First-principles data

- MgCs2H4 (No. 62): r2SCAN+rVV10 net magnetization 0.00 μB/atom
- AcLiSb2S (No. 129): r2SCAN+rVV10 net magnetization 0.00 μB/atom
- Ac2CaTe4 (No. 122): r2SCAN+rVV10 net magnetization 0.00 μB/atom
- NbSr2O4 (No. 139): r2SCAN+rVV10 net magnetization 0.00 μB/atom
- Y4BCF4 (No. 164): DFT (r2SCAN) net magnetization 0.00 μB/atom
- cubic InN: r2SCAN+rVV10 net magnetization 0.00 μB/atom
- ZrHg3F6 (No. 148): rev-vdW-DF2 net magnetization 0.00 μB/atom
- ThSbSe (No. 129): r2SCAN+rVV10 net magnetization 0.00 μB/atom
- ZnSe7 (No. 5): r2SCAN+rVV10 net magnetization 0.00 μB/atom
- ZnK2 (No. 62): r2SCAN+rVV10 net magnetization 0.00 μB/atom
- Li4CdN2 (Immm): DFT (r2SCAN) net magnetization 0.00 μB/atom
- CaScS2 (R-3m): DFT (r2SCAN) net magnetization 0.00 μB/atom
- NaI2F (No. 187): DFT (r2SCAN) net magnetization 0.00 μB/atom
- ZrAs2 (No. 139): DFT (r2SCAN) net magnetization 0.00 μB/atom
- BeZn3S4 (No. 6): DFT (r2SCAN) net magnetization 0.00 μB/atom
- BeCO3 (No. 20): DFT (r2SCAN) net magnetization 0.00 μB/atom